1. Pb2Ti4O9ClF [Cm]: SevenNet-0 (machine-learned potential) energy of formation -2.6 eV/atom
2. Co₃IrAl₄ [Pmmm, No. 47]: HSE06 elastic Debye temperature 607.3 K
3. Ni₂TlSe₂(101) [I4/mmm, No. 139], 3.7 Å film: LDA density of states within about 0.2 eV of the Fermi level 0.814 states/eV per atom
4. RuPtNi₂Al₂(110) [P4mm, No. 99], 5.9 Å film: GGA-PBEsol work function 5.0 eV
5. TiTaNbRu₃ [P4mm, No. 99]: r²SCAN volume 15 Å³/atom
6. ScZrCoGe₂ [C2/m, No. 12]: GGA-PBEsol bulk modulus 140 GPa
7. Y₂FeNiGe₄(010) [Amm2, No. 38], 10.2 Å film: HSE06 (remark: doubtful: the cells may differ in a second way, such as a distortion that only some of them made, so their differences needn't come from the stated change) work function 4.1 eV
8. Cu₂ZnSnSe₄ (copper zinc tin selenide) [I4̄2m, No. 121], Ir(Sn) center, 1 in 4: SCAN+rVV10 (remark: doubtful: it includes the strain energy of another functional's geometry) substitution energy 2.1 eV
9. LaYAgZn [F4̄3m, No. 216], Li(Ag) center, 1 in 8: BEEF-vdW density of states within about 0.4 eV of the Fermi level 1.067 states/eV per atom
10. In5N2PAs2 [R3m], (11-20) surface, 3.9 Å film: HSE06 computed band gap 2.3 eV
11. Sr₅AgZn₄ [P4/mmm, No. 123]: PET-OMAD-S (machine-learned potential) volume 28 Å³/atom
12. ZrS₃ (zirconium trisulphide), Cl(S) center (3-fold site) in a sheet, 4.17% Cl: r²SCAN (remark: doubtful) computed widest gap near the Fermi level 0.460 eV